We ran B3LYP-D4/C-PCM with 12 explicit outer waters on [VOF(OH)₃]²⁻(aq) (five-coordinate square pyramid, doublet state) and found that its average V–F bond length is 1.941 angstrom, its average V=O bond length is 1.655 angstrom, its average vanadium–hydroxide bond distance is 1.929 angstrom, its number of H-bonds donated to outer-shell waters is 3 and its number of hydrogen bonds accepted from outer-sphere water molecules is 8.